beta-tin(101) slab (I41/amd), 22.7-Å-thick slab by PET-OMAD-S (machine-learned potential) → surface formation energy 0.47 J m⁻² [expt.: Sn (I41/amd): mean surface energy = 0.673 J/m² (at melting point, in vacuum, zero creep)]
Ga3PAsSb(010) slab (Cm), 8.2-Å-thick slab by PET-MAD-S 1.6 (machine-learned potential) → surface formation energy 0.64 J m⁻²
LaFe2P2(101) slab (I4/mmm), 3.6-Å-thick slab by PBEsol (remark: doubtful) → surface formation energy 1.94 J m⁻²
InScO3 (P3m1), (11-20) surface, 11.8 Å film by r2SCAN → surface formation energy 1.39 J m⁻²
TaNbN (P3m1), (11-20) surface, 7.7 Å film by r²SCAN+SOC (remark: doubtful: it includes the strain energy of another functional's geometry) → surface formation energy 2.81 J m⁻²
scandium oxide (Sc2O3) (R-3c), (0001) facet, 4.7-Å-thick slab by MACE-MPA-0 (machine-learned potential) → surface formation energy 1.34 J m⁻²
GaSc2N3(10-10) slab (P-3m1), 5.5-Å-thick slab by PBEsol (remark: doubtful: it includes the strain energy of another functional's geometry) → surface formation energy 2.01 J m⁻²
silica (SiO2) (P21), (100) facet, 4.4-Å-thick slab by PET-OMAD-S+D3(BJ) (machine-learned potential) → surface formation energy 0.69 J m⁻² [expt.: SiO2 (amorphous): mean surface energy = 0.259 J/m² (296 K, heat of solution)]
B3N2P(11-20) slab (P3m1), 4.1-Å-thick slab by PET-OMat-S (machine-learned potential) → surface formation energy 1.04 J m⁻²
cesium tin(IV) iodide (Cs2SnI6) (Fm-3m), (111) facet, 6.7-Å-thick slab by PBEsol → surface formation energy 0.06 J m⁻²
HfZrCN(100) slab (Pmn21), 9.7-Å-thick slab by PBE → surface formation energy 2.69 J m⁻²
MoW5 (Cmmm), (010) surface, 6.7 Å film by MACE-MPA-0 (machine-learned potential) → surface formation energy 3.20 J m⁻²
ZnSiAsSb(11-20) slab (R3m), 8.2-Å-thick slab by PBE (remark: doubtful: it includes the strain energy of another functional's geometry) → surface formation energy 0.51 J m⁻²
In2GaSb2As(010) slab (Cm), 9.0-Å-thick slab by MACE-MPA-0 (machine-learned potential) → surface formation energy 0.40 J m⁻²
W3MoSi8 (Cmmm), (010) surface, 7.8 Å film by PBEsol → surface formation energy 2.72 J m⁻²
ScInAlN3(010) slab (Imm2), 4.5-Å-thick slab by MACE-MPA-0 (machine-learned potential) → surface formation energy 0.81 J m⁻²
orthorhombic silver sulfate(010) slab (Fddd), 8.5-Å-thick slab by MACE-MPA-0 (machine-learned potential) → surface formation energy 0.22 J m⁻²
PdNiGe(001) slab (P4/nmm), 18.6-Å-thick slab by PBEsol → surface formation energy 1.27 J m⁻²
AgTlTe(010) slab (Pnma), 9.7-Å-thick slab by PBEsol → surface formation energy 0.33 J m⁻²
hexagonal Laves phase zirconium dialuminide(10-10) slab, 13.7-Å-thick slab by PBEsol → surface formation energy 1.84 J m⁻²
CoNiGe2Si2 (R3m), (11-20) surface, 5.8 Å film by PET-OMat-S (machine-learned potential) → surface formation energy 1.18 J m⁻²
delta′-NbN (P63/mmc), (10-10) surface, 10.2 Å film by CHGNet 0.3.0 (machine-learned potential) → surface formation energy 0.75 J m⁻²
WGeSi(010) slab (Cm), 4.6-Å-thick slab by PBEsol → surface formation energy 2.11 J m⁻²
Cd3In(10-10) slab (R-3m), 3.9-Å-thick slab by r2SCAN (remark: doubtful: it includes the strain energy of another functional's geometry) → surface formation energy 0.53 J m⁻²